Computed values

According to LAK on r2SCAN geometries, an O atom (bonded to 2 In, 1 Ga and 1 Zn; 2.78 Å from the defect) at an O vacancy with one H 3.5 Å away (charge -1; as H on metal; the missing O was bonded to 1 In and 3 Zn; the metals nearest to the vacant site are In at 1.6 Å, In at 1.8 Å, Zn at 2.0 Å, Zn at 3.6 Å and In at 3.9 Å) in non-crystalline InGaZnO₄ formed by cooling at 270 kelvin per picosecond (remark: such values missed their lab check; a learned potential made the glass; metals trap two of the electrons, and in HSE06 such forms are almost never as stable as charge +1; includes a lasting rearrangement of the glass; the sign means little, as η is near 1) has an electric quadrupole coupling constant C_Q of the O-17 nucleus of 3.33 MHz.

According to HSE06 on r2SCAN geometries, an O atom (bonded to 2 In and 2 Ga; 2.59 Å from the defect) at interstitial H (charge -1; as H on metal; nearest metals Ga at 1.6 Å, Ga at 2.3 Å, Ga at 2.4 Å, Ga at 2.9 Å and In at 3.2 Å) in In-Ga-O in the amorphous phase (In:Ga at. ratio 1:5) (remark: such values missed their lab check; a learned potential made the glass; usually not the lowest form at this charge) has an electric quadrupole coupling constant C_Q of the O-17 nucleus of -3.30 MHz.

According to HSE06 on r2SCAN geometries, an O atom (bonded to 1 In and 2 Ga; 3.03 Å from the defect) at an O vacancy holding one H (charge -1; as H on metal; the missing O was bonded to 2 In, 1 Ga and 1 Zn; nearest metals Zn at 1.8 Å, Ga at 2.0 Å, In at 2.2 Å, In at 2.6 Å and In at 3.3 Å) in amorphous In-Ga-Zn oxide (In:Ga:Zn = 3:2:1) (remark: such values missed their lab check; a learned potential made the glass; it may ionize in a larger cell; metals trap two of the electrons, and in HSE06 such forms are almost never as stable as charge +1; includes a lasting rearrangement of the glass) has an electric quadrupole coupling constant C_Q of the O-17 nucleus of 5.83 MHz.

At the r2SCAN meta-GGA level, an O atom (bonded to 2 In and 2 Ga; 3.09 Å from the defect) at an O vacancy holding one H (charge +1; as H on metal; the missing O was bonded to 3 In; nearest metals In at 2.0 Å, In at 2.1 Å, In at 2.3 Å, Zn at 2.8 Å and Ga at 3.3 Å) in amorphous InGaZnO_x (In/Ga/Zn molar ratio 3/1/1) (remark: such values missed their lab check; a learned potential made the glass; includes a lasting rearrangement of the glass) shows an electric quadrupole coupling constant C_Q of the O-17 nucleus of -1.82 MHz and a η (EFG) of 0.80.

According to HSE06 on r2SCAN geometries, an O atom (bonded to 3 In and 1 Zn at 2.10 to 2.30 Å) in amorphous In-Zn oxide (In:Zn = 2:1) (defect-free, quenched sample 7) (remark: such values missed their lab check; a learned potential made the glass) has an electric quadrupole coupling constant C_Q of the O-17 nucleus of 1.37 MHz.

According to HSE06 on r2SCAN geometries, an O atom (bonded to 1 In and 2 Zn at 1.91 to 2.02 Å) in amorphous In-Zn oxide (In:Zn = 1:5) (defect-free, quenched sample 6) (remark: such values missed their lab check; a learned potential made the glass) has an electric quadrupole coupling constant C_Q of the O-17 nucleus of 4.80 MHz.

According to LAK on r2SCAN geometries, an O atom (bonded to 1 In, 2 Ga and 1 Zn; 3.05 Å from the defect) at an O vacancy with one H 3.5 Å away (charge -1; as H on metal; the missing O was bonded to 2 In and 1 Ga; the metals nearest to the vacant site are In at 1.7 Å, In at 1.8 Å, In at 2.1 Å, In at 3.0 Å and In at 3.6 Å) in amorphous InGaZnO_x (In/Ga/Zn molar ratio 4/1/1) (remark: such values missed their lab check; a learned potential made the glass; it may ionize in a larger cell; metals trap two of the electrons, and in HSE06 such forms are almost never as stable as charge +1) has an electric quadrupole coupling constant C_Q of the O-17 nucleus of 4.14 MHz.

According to LAK on r2SCAN geometries, an O atom (bonded to 1 In and 2 Ga; 2.92 Å from the defect) at an O vacancy holding two H (charge 0; as two H on metals; the missing O was bonded to 1 In, 1 Ga and 1 Zn; nearest metals Ga at 1.7 Å, Zn at 2.1 Å, In at 2.3 Å, Ga at 3.3 Å and Ga at 3.7 Å) in amorphous In-Ga-Zn oxide (In:Ga:Zn = 1:4:1) (remark: such values missed their lab check; a learned potential made the glass) has an electric quadrupole coupling constant C_Q of the O-17 nucleus of 5.62 MHz.

At the HSE06 on r2SCAN geometries level, an O atom (bonded to 1 In and 3 Zn at 1.90 to 2.32 Å) in amorphous In-Zn oxide (In:Zn = 1:2) (defect-free, quenched sample 7) (remark: such values missed their lab check; a learned potential made the glass) shows an electric quadrupole coupling constant C_Q of the O-17 nucleus of 3.11 MHz.

According to r2SCAN meta-GGA, an O atom (bonded to 1 Ga and 3 Zn at 1.85 to 2.11 Å) in Ga-Zn-O in the amorphous phase (Ga:Zn at. ratio 1:1) (quenched, defect-free, sample ID 5) (remark: such values missed their lab check; a learned potential made the glass) has an electric quadrupole coupling constant C_Q of the O-17 nucleus of 2.60 MHz and a η (EFG) of 0.65.

At the LAK on r2SCAN geometries level, an O atom (bonded to 3 In and 1 Zn; 2.75 Å from the defect) (the lower in coupling of 2 such) at an O vacancy with one H 2.5 Å away (charge -1; as H on metal; the missing O was bonded to 2 In, 1 Ga and 1 Zn; the metals nearest to the vacant site are In at 1.8 Å, In at 1.9 Å, In at 2.7 Å, In at 3.3 Å and Ga at 3.6 Å) in amorphous InGaZnO_x (In/Ga/Zn molar ratio 5/1/3) (remark: such values missed their lab check; a learned potential made the glass; it may ionize in a larger cell; metals trap two of the electrons, and in HSE06 such forms are almost never as stable as charge +1) shows an electric quadrupole coupling constant C_Q of the O-17 nucleus of 0.76 MHz.

At the r2SCAN meta-GGA level, an O atom (bonded to 3 Ga at 1.80 to 2.07 Å) in amorphous Ga-Zn oxide (Ga:Zn = 5:1) (defect-free, quenched sample 5) (remark: such values missed their lab check; a learned potential made the glass) shows an electric quadrupole coupling constant C_Q of the O-17 nucleus of 4.82 MHz and a η (EFG) of 0.69.

At the HSE06 on r2SCAN geometries level, an O atom (bonded to 3 In at 2.09 to 2.18 Å) in In₂O₃ with an amorphous structure (quenched, defect-free, sample ID 5) (remark: such values missed their lab check; a learned potential made the glass) shows an electric quadrupole coupling constant C_Q of the O-17 nucleus of 4.05 MHz.

According to r2SCAN meta-GGA, an O atom (bonded to 1 Ga and 3 Zn; 2.73 Å from the defect) at an O vacancy (charge +2; the missing O was bonded to 1 Ga and 2 Zn; nearest metals Ga at 2.4 Å, Zn at 2.7 Å, Zn at 2.7 Å, Zn at 2.7 Å and Zn at 2.8 Å) in Ga-Zn-O in the amorphous phase (Ga:Zn at. ratio 1:5) (remark: such values missed their lab check; a learned potential made the glass) has an electric quadrupole coupling constant C_Q of the O-17 nucleus of -2.97 MHz and a η (EFG) of 0.30.

According to r2SCAN meta-GGA, an O atom (bonded to 2 In, 1 Ga and 1 Zn; 3.04 Å from the defect) at an O vacancy (charge 0; the missing O was bonded to 2 In, 1 Ga and 1 Zn; nearest metals In at 1.7 Å, Zn at 1.9 Å, Ga at 2.1 Å, In at 2.7 Å and Zn at 3.7 Å) in amorphous In-Ga-Zn oxide (In:Ga:Zn = 2:1:3) (remark: such values missed their lab check; a learned potential made the glass) has an electric quadrupole coupling constant C_Q of the O-17 nucleus of -3.65 MHz and a η (EFG) of 0.49.

According to r2SCAN meta-GGA, an O atom (bonded to 2 In and 1 Ga; 3.03 Å from the defect) at interstitial H (charge +1; as a hydroxyl; nearest metals Ga at 2.4 Å, In at 2.6 Å, Ga at 2.8 Å, Ga at 2.9 Å and In at 3.0 Å) in amorphous In-Ga oxide (In:Ga = 2:1) (remark: such values missed their lab check; a learned potential made the glass) has an electric quadrupole coupling constant C_Q of the O-17 nucleus of 5.32 MHz and a η (EFG) of 0.88.

At the HSE06 on r2SCAN geometries level, an O atom (bonded to 1 Ga and 3 Zn; 3.15 Å from the defect) at an O vacancy (charge +2; the missing O was bonded to 2 Ga and 1 Zn; nearest metals Ga at 1.9 Å, Zn at 2.3 Å, Ga at 2.6 Å, Zn at 3.2 Å and Zn at 3.2 Å) in amorphous InGaZnO_x (In/Ga/Zn molar ratio 1/2/1) (remark: such values missed their lab check; a learned potential made the glass; the sign means little, as η is near 1) shows an electric quadrupole coupling constant C_Q of the O-17 nucleus of -2.69 MHz.

According to HSE06 on r2SCAN geometries, an O atom (bonded to 1 Ga and 2 Zn at 1.86 to 2.00 Å) in amorphous Ga-Zn oxide (Ga:Zn = 1:2) (defect-free, quenched sample 6) (remark: such values missed their lab check; a learned potential made the glass) has an electric quadrupole coupling constant C_Q of the O-17 nucleus of 5.24 MHz.

At the LAK on r2SCAN geometries level, an O atom (bonded to 3 In and 1 Zn; 3.58 Å from the defect) at interstitial H (charge +1; as a hydroxyl; nearest metals In at 2.4 Å, Zn at 2.5 Å, In at 2.6 Å, In at 2.7 Å and In at 3.0 Å) in amorphous InGaZnO_x (In/Ga/Zn molar ratio 5/1/6) (remark: such values missed their lab check; a learned potential made the glass) shows an electric quadrupole coupling constant C_Q of the O-17 nucleus of 2.38 MHz.

At the LAK on r2SCAN geometries level, an O atom (bonded to 3 In and 1 Ga; 3.66 Å from the defect) at an O vacancy (charge +2; the missing O was bonded to 2 In and 2 Ga; nearest metals Ga at 2.0 Å, Ga at 2.1 Å, In at 2.6 Å, In at 2.7 Å and In at 3.6 Å) in amorphous In-Ga oxide (In:Ga = 3:1) (remark: such values missed their lab check; a learned potential made the glass) shows an electric quadrupole coupling constant C_Q of the O-17 nucleus of -1.51 MHz.

At the r2SCAN meta-GGA level, an O atom (bonded to 1 In, 1 Ga and 2 Zn; 3.24 Å from the defect) at an O vacancy (charge 0; the missing O was bonded to 1 In, 2 Ga and 1 Zn; nearest metals In at 1.6 Å, Ga at 1.7 Å, Ga at 2.3 Å, Zn at 2.8 Å and Ga at 3.4 Å) in amorphous InGaZnO_x (In/Ga/Zn molar ratio 2/3/1) (remark: such values missed their lab check; a learned potential made the glass) shows an electric quadrupole coupling constant C_Q of the O-17 nucleus of -0.95 MHz and a η (EFG) of 0.57.

According to HSE06 on r2SCAN geometries, an O atom (bonded to 2 In and 1 Zn at 1.95 to 2.15 Å) in In-Zn-O in the amorphous phase (In:Zn at. ratio 1:1) (quenched, defect-free, sample ID 5) (remark: such values missed their lab check; a learned potential made the glass) has an electric quadrupole coupling constant C_Q of the O-17 nucleus of 3.14 MHz.

According to LAK on r2SCAN geometries, an O atom (bonded to 1 In and 3 Zn; 3.10 Å from the defect) at an O vacancy (charge +2; the missing O was bonded to 2 In and 2 Zn; nearest metals Zn at 2.3 Å, In at 2.3 Å, In at 2.4 Å, Zn at 2.9 Å and Zn at 3.2 Å) in amorphous InGaZnO_x (In/Ga/Zn molar ratio 1/1/2) (remark: such values missed their lab check; a learned potential made the glass; includes a lasting rearrangement of the glass) has an electric quadrupole coupling constant C_Q of the O-17 nucleus of 2.53 MHz.

At the r2SCAN meta-GGA level, an O atom (bonded to 3 In at 2.05 to 2.09 Å) in In-Ga-O in the amorphous phase (In:Ga at. ratio 1:2) (quenched, defect-free, sample ID 8) (remark: such values missed their lab check; a learned potential made the glass) shows an electric quadrupole coupling constant C_Q of the O-17 nucleus of 5.31 MHz and a η (EFG) of 0.73.